* dissociative electron attachment to gas-phase W(CO)<sub>4</sub>(PF<sub>3</sub>) producing W(CO)<sub>3</sub>(PF<sub>3</sub>)⁻ and CO: B2GP-PLYP-D3(BJ)//ωB97X-D3(BJ) (remark: not checked against measurements) thermodynamic threshold energy at 0 K -0.10 eV
* dissociative electron ionisation of an isolated ScF<sub>3</sub> molecule giving neutral ScF<sub>2</sub>, F⁺ and 2 outgoing electrons: ωB97M-V//ωB97X-D3(BJ) (remark: not checked against measurements) thermodynamic threshold energy at 0 K 24.21 eV
* gas-phase dissociative electron attachment e⁻ + TiCl3(OMe) → TiCl2(OMe) + Cl⁻: r2SCAN-D4//ωB97X-D3(BJ) (remark: not checked against measurements) thermodynamic threshold energy at 0 K 0.72 eV
* the gas-phase dissociative ionization e⁻ + CF2ClCF2Cl → CF2ClCFCl + F⁺ + 2 e⁻, parent molecule: 1,2-dichlorotetrafluoroethane: r2SCAN-D4//ωB97X-D3(BJ) thermodynamic threshold energy at 0 K 22.29 eV
* dipolar dissociation (DD) channel e⁻ + RhH(CO) → H⁻ + [Rh(CO)]⁺ + e⁻ (gas phase): ωB97M-V//ωB97X-D3(BJ) (remark: not checked against measurements; unsure, as CCSD(T) disagrees) thermodynamic threshold energy at 0 K 9.56 eV
* the gas-phase dissociative ionization e⁻ + PFBr → PBr + F⁺ + 2 e⁻: r2SCAN-D4//ωB97X-D3(BJ) (remark: not checked against measurements) thermodynamic threshold energy at 0 K 22.31 eV
* I-loss channel forming TaI<sub>2</sub>⁻ in DEA to gaseous TaI<sub>3</sub>: PBE0-D3(BJ)//ωB97X-D3(BJ) (remark: not checked against measurements; includes a large, rough spin-orbit shift; a ground state's spin is unsure) thermodynamic threshold energy at 0 K 1.74 eV
* e + IrCl → Ir+ + Cl- + e (ion-pair production, gas phase): PBE0-D3(BJ)//ωB97X-D3(BJ) (remark: not checked against measurements; a ground state's spin is unsure) thermodynamic threshold energy at 0 K 8.83 eV
* gas-phase dissociative electron attachment e⁻ + BHMe2 → BHMe + CH3⁻: r2SCAN-D4//ωB97X-D3(BJ) (remark: not checked against measurements) thermodynamic threshold energy at 0 K 4.27 eV
* gas-phase dissociative electron attachment e⁻ + Mo(NtBu)Me2 → Mo(NtBu)Me + CH3⁻: B2GP-PLYP-D3(BJ)//ωB97X-D3(BJ) (remark: not checked against measurements) thermodynamic threshold energy at 0 K 2.72 eV
* Cd⁺ + Cl + 2e⁻ channel of gas-phase CdCl electron ionization: ωB97M-V//ωB97X-D3(BJ) (remark: not checked against measurements) thermodynamic threshold energy at 0 K 10.80 eV
* gas-phase dissociative electron attachment e⁻ + Zn(SiMe3)2 → Zn(SiMe3)⁻ + SiMe3: ωB97M-V//ωB97X-D3(BJ) (remark: not checked against measurements) thermodynamic threshold energy at 0 K 1.92 eV
* dissociative electron ionisation of an isolated PH<sub>2</sub>(NH<sub>2</sub>) molecule giving neutral PH(NH<sub>2</sub>), H⁺ and 2 outgoing electrons: PBE0-D3(BJ)//ωB97X-D3(BJ) (remark: not checked against measurements; a structure keeps a stray imaginary mode) thermodynamic threshold energy at 0 K 16.67 eV
* reaction GaH(NH<sub>2</sub>)<sub>2</sub>(g) + e⁻ → GaH(NH<sub>2</sub>)(g) + NH<sub>2</sub>⁺(g) + 2e⁻: PBE0-D3(BJ)//ωB97X-D3(BJ) (remark: not checked against measurements) thermodynamic threshold energy at 0 K 14.84 eV
* SiFI + Br⁻ channel of DEA to gaseous SiFBrI: CCSD(T)//ωB97X-D3(BJ) (remark: not checked against measurements) thermodynamic threshold energy at 0 K -1.18 eV
* CF<sub>3</sub>CHOH + H⁻ channel of DEA to gaseous CF<sub>3</sub>CH<sub>2</sub>OH, parent molecule: 2,2,2-trifluoroethanol: r2SCAN-D4//ωB97X-D3(BJ) (remark: not checked against measurements) thermodynamic threshold energy at 0 K 3.15 eV
* dissociative electron ionisation of an isolated InFI<sub>2</sub> molecule giving neutral InFI, I⁺ and 2 outgoing electrons: ωB97M-V//ωB97X-D3(BJ) (remark: not checked against measurements) thermodynamic threshold energy at 0 K 12.82 eV
* gas-phase ion-pair formation e⁻ + GaH2(NEt2) → GaH2⁻ + NEt2⁺ (rearranged) + e⁻: B2GP-PLYP-D3(BJ)//ωB97X-D3(BJ) (remark: not checked against measurements) thermodynamic threshold energy at 0 K 7.48 eV
* gas-phase ion-pair formation e⁻ + TMCTS → C3H13O4Si4⁺ (SMILES C[SiH]1O[SiH]O[SiH](C)O[SiH](C)O1) (rearranged) + CH3⁻ + e⁻, parent molecule: 2,4,6,8-tetramethylcyclotetrasiloxane: r2SCAN-D4//ωB97X-D3(BJ) (remark: not checked against measurements) thermodynamic threshold energy at 0 K 9.55 eV
* gas-phase dissociative electron attachment e⁻ + GeH(OMe) → GeH⁻ + OCH3: PBE0-D3(BJ)//ωB97X-D3(BJ) (remark: not checked against measurements) thermodynamic threshold energy at 0 K 2.39 eV
* the gas-phase dissociative electron attachment e⁻ + Hguan → (CH3)2CHNHC(N(CH3)2)NC(CH3)2 + H⁻, parent molecule: N,N'-diisopropyl-N'',N''-dimethylguanidine: B2GP-PLYP-D3(BJ)//ωB97X-D3(BJ) (remark: not checked against measurements) thermodynamic threshold energy at 0 K 3.23 eV
* gas-phase ion-pair formation e⁻ + tBuOH → OtBu⁺ (rearranged) + H⁻ + e⁻, parent molecule: tert-butanol: ωB97M-V//ωB97X-D3(BJ) (remark: not checked against measurements) thermodynamic threshold energy at 0 K 9.51 eV
* reaction GeH(SiH<sub>3</sub>)(g) + e⁻ → GeH(g) + SiH<sub>3</sub>⁻(g): B2GP-PLYP-D3(BJ)//ωB97X-D3(BJ) (remark: not checked against measurements) thermodynamic threshold energy at 0 K 1.17 eV
* gas-phase dissociative electron attachment e⁻ + Ru(CO)4(OH2) → Ru(CO)3(OH2)⁻ (as loosely held pieces) + CO: ωB97M-V//ωB97X-D3(BJ) (remark: not checked against measurements) thermodynamic threshold energy at 0 K -0.03 eV
* dissociative electron ionisation of an isolated ZrH<sub>3</sub>Cl molecule giving neutral ZrH<sub>3</sub>, Cl⁺ and 2 outgoing electrons: ωB97M-V//ωB97X-D3(BJ) (remark: not checked against measurements) thermodynamic threshold energy at 0 K 18.26 eV
* gas-phase DI channel e⁻ + SiF<sub>3</sub>(OSiH<sub>3</sub>) → 2e⁻ + SiF<sub>2</sub>(OSiH<sub>3</sub>)⁺ + F: B2GP-PLYP-D3(BJ)//ωB97X-D3(BJ) (remark: not checked against measurements) thermodynamic threshold energy at 0 K 14.81 eV
* dissociative ionization of gaseous TiF<sub>4</sub>(OH<sub>2</sub>) to TiF<sub>4</sub>⁺ + H<sub>2</sub>O + 2e⁻ by electron impact: ωB97M-V//ωB97X-D3(BJ) (remark: not checked against measurements) thermodynamic threshold energy at 0 K 14.86 eV
* dipolar dissociation (DD) channel e⁻ + ZnFBr → Br⁻ + [ZnF]⁺ + e⁻ (gas phase): PBE0-D3(BJ)//ωB97X-D3(BJ) (remark: not checked against measurements) thermodynamic threshold energy at 0 K 10.05 eV
* the gas-phase ion-pair formation e⁻ + IrF(NH2) → Ir(NH2)⁺ + F⁻ + e⁻: r2SCAN-D4//ωB97X-D3(BJ) (remark: not checked against measurements; a ground state's spin is unsure) thermodynamic threshold energy at 0 K 9.69 eV
* electron-induced heterolysis Ti(SH)<sub>4</sub> → Ti(SH)<sub>3</sub>⁺ + SH⁻ in the gas phase: ωB97M-V//ωB97X-D3(BJ) (remark: not checked against measurements) thermodynamic threshold energy at 0 K 8.56 eV
* H-loss channel forming In(NH<sub>2</sub>)<sub>2</sub>⁻ in DEA to gaseous InH(NH<sub>2</sub>)<sub>2</sub>: r2SCAN-D4//ωB97X-D3(BJ) (remark: not checked against measurements) thermodynamic threshold energy at 0 K 1.16 eV
* gas-phase ion-pair process e⁻ + RuF2(OH) → RuF2⁺ + OH⁻ + e⁻: CCSD(T)//ωB97X-D3(BJ) (remark: not checked against measurements) thermodynamic threshold energy at 0 K 11.12 eV